Computed values

When the (11-20) face of CuVO3 [#161] is calculated with r2SCAN, the ionisation energy is 6.14 eV.

When the (0001) face of Li3GeS2 [#166] is calculated with r2SCAN, the ionisation energy is 3.84 eV.

We ran r²SCAN+rVV10 on the (0001) face of GeTe [#166] and found that its ionisation energy is 4.25 eV.

We ran r2SCAN on the (01-12) face of InCrF6 [#148] and found that its ionisation energy is 7.72 eV.

We ran r²SCAN+rVV10 on the (112) face of TiMoCo2Ge2 [#115] (spin-paired calculation) and found that its ionisation energy is 4.55 eV.

When the (001) surface of Ag2NbSbO6 [C2/m] is calculated with r2SCAN, the ionisation energy is 5.74 eV.

We ran r²SCAN+rVV10 on the (001) surface of Tl9BiTe6 [I4/m] and found that its ionisation energy is 4.53 eV.

We ran r²SCAN+rVV10 on the (10-3) face of Cs8MoAs14S4 [#5] and found that its ionisation energy is 3.13 eV.